Simulation summary

According to DFT-r2SCAN, interstitial In in V2AlC (P63/mmc) (remark: not checked against measurements; it pushes an atom of Al off its site) has a solution energy (against bulk In) of 4.43 eV.